First-principles data

Compound, Symmetry, Theory, Result
orthorhombic LaRu₂Al₁₀, Cmcm, r2SCAN, colour CIELAB (L*) 81; colour CIELAB (a*) 0.00; colour CIELAB (b*) 1; colour CIELAB (C*) 1
VOF3, Pm, r2SCAN+rVV10, hole density of states mass 6.0 m_e; effective density of valence states at 300 K 3.7e+20 per cm³; distance to the next valence band 0.11 eV